{"formula": "ZrTi2WN4", "sg": "P2/m, #10", "case": "lattice fixed to that of CrTi2ZrN4", "xc": "PW91", "calculated band gap E_g [eV]": 0.00}
{"formula": "TaSbO5", "sg": "Cmcm, #63", "xc": "HSE06@PBE", "calculated band gap E_g [eV]": 2.64}
{"formula": "GeSi5", "sg": "Imm2, #44", "xc": "HSE06@PBE", "calculated band gap E_g [eV]": 1.11}
{"formula": "MoRu", "sg": "P4/mmm", "observed": "Mo0.5Ru0.5 (alloy): band gap = 0 eV (a metal, no gap)", "xc": "LDA (VWN)", "calculated band gap E_g [eV]": 0.00}
{"formula": "AlIn2YN4", "sg": "I4/mmm, #139", "case": "external pressure of 4 GPa", "xc": "HSE03", "calculated band gap E_g [eV]": 1.03}
{"formula": "Ge3Si2", "sg": "R3m, #160", "case": "under biaxial strain of +1.5% in the (100) plane", "observed": "Si0.4Ge0.6 (alloy, amorphous): optical gap = 1.41 eV (film, hydrogenated alloy)", "xc": "HSE06", "calculated band gap E_g [eV]": 0.84}
{"formula": "In4SbAs3", "sg": "P3m1, #156", "case": "under biaxial strain of +0.8% in the (0001) plane", "xc": "PBEsol0", "calculated band gap E_g [eV]": 0.69}
{"formula": "AlScN2", "sg": "P4/mmm, #123", "case": "under biaxial strain of -0.8% in the (100) plane", "xc": "GW (G0W0 from PBEsol)", "calculated band gap E_g [eV]": 1.67}